Computed values

With PBEsol+DMFT, we obtain for ZrHfCo₄Ge₄ in #65 a theoretical band gap of 0.00 eV. With PBEsol, we obtain for Ni₂SrP₂ in #139 a ρ(300 K) of 38.8 μΩ·cm.